DFT results

Q: What does a mean-field microkinetic model on rev-vdW-DF2 (worse than guessing on published processes) give for the Ti(N(CH3)2)4/purge/SiH2I2/purge sequence for thermal TiSi2 ALD on C54-TiSi2(111) with Si termination (doses: 10 Pa for 2 s then 100 Pa for 10 s, with 5 s purges) (remark: this model missed its lab check; growth from the precursor alone may be false; the model has no sink for the precursor's carbon, so any that stays limits growth; saturation is unsure, as dense layers rebuild the surface; no growth of TiSi2, with solid SiC favoured; that may be false, as this functional puts deposition too far uphill; the precursor alone deposits more if its residues can form a compound)?
A: The net GPC (Si, 300 °C) is 0.00 atoms/nm², the net GPC (Ti, 300 °C) is 0.00 atoms/nm², the net GPC (Si, 400 °C) is 0.028 atoms/nm² and the net GPC (Ti, 400 °C) is 0.014 atoms/nm².

Task: estimate the a mean-field microkinetic model on RPBE//rev-vdW-DF2 (worse than guessing on published processes) result for thermal ALD of WSi2 on Si-terminated tetragonal WSi2(112) from W(CH3)6, then Si2H6 (doses: 10 Pa for 2 s then 100 Pa for 10 s, with 5 s purges) (remark: this model missed its lab check; growth from the precursor alone may be false; the model has no sink for the precursor's carbon, so any that stays limits growth; saturation is unsure, as dense layers rebuild the surface; no growth of WSi2, with solid C favoured; that may be false, as this functional puts deposition too far uphill; not yet steady).
Answer: net GPC (Si, 400 °C) 0.0076 atoms/nm² and net GPC (W, 400 °C) 0.00 atoms/nm²